First-principles data

Task: estimate the optB88-vdW//rev-vdW-DF2 result for the reaction CH3C(CH2)C(CH3)CH3* → dmbd* + H* on Ru(0001) (dmbd: 2,3-dimethylbutadiene) (remark: the same calculation in rev-vdW-DF2 missed its lab check).
Answer: E_a from the adsorbed reactant 0.38 eV

Task: estimate the rev-vdW-DF2 result for the reaction MoHCp2* → MoH(Cp)* + (Cp)* on Mo(111) (remark: this method missed its lab check; the barrier may be too low, as DFT didn't follow the whole path; the barrier may be far too high, as the path may not begin at the reactant's lowest pose).
Answer: E_a from the adsorbed reactant 0.68 eV